Computed values

compound & system & functional & remark & result \\
\hline
amorphous WSi2 with one added Re atom & geometry-optimized from the largest cavities, site average & PBEsol on r²SCAN geometries & the same calculation in r2SCAN missed its lab check; a learned potential made the glass; other atoms move most in some hops; single hops understate the barrier to diffusion & energy barrier of the most facile single hop 1.64 eV; dissolution energy at the saddle point of the lowest-barrier hop, relative to bulk Re 1.02 eV \\
amorphous Ni60Nb40 with one added Sn atom & geometry-optimized from the largest cavities, site average & RPBE on r²SCAN geometries & the same calculation in r2SCAN missed its lab check; a learned potential made the glass; other atoms move most in some hops; single hops understate the barrier to diffusion & energy barrier of the most facile single hop 1.36 eV \\
an extra K atom in amorphous Ta39Al14N47 & relaxed from the largest voids, mean over sites & PBEsol on r²SCAN geometries & the same calculation in r2SCAN missed its lab check; a learned potential made the glass; single hops understate the barrier to diffusion & energy barrier of the most facile single hop 2.99 eV; dissolution energy at the saddle point of the lowest-barrier hop, relative to bulk K 4.72 eV \\
amorphous Ni60Nb40 with one added Nb atom & geometry-optimized from the largest cavities, site average & DFT (r2SCAN) & this method missed its lab check; a learned potential made the glass; single hops understate the barrier to diffusion & energy barrier of the most facile single hop 1.43 eV \\